DFT results

scalar-relativistic PBE0 gives an isolated pair of neutral Ne and Se atoms (lowest electronic state found, relative to the separate atoms) (remark: not checked against measurements) a potential energy of interaction with the atoms 2.8 Å apart of 0.081 eV and a potential energy of interaction with the atoms 3 Å apart of 0.033 eV.
r²SCAN predicts that an extra Tl atom in organosilicate glass (SiCOH) with two methyl groups to three Si (charge +2, Fermi level at mid-gap, mean over cells' lowest sites) (remark: not checked against measurements; the glass is a bond-switching model; charge or spin leaves the guest in some cells) has a formation energy with μ_Tl = E(bulk Tl) of 4.57 eV and a solution energy relative to a free Tl atom of 2.49 eV.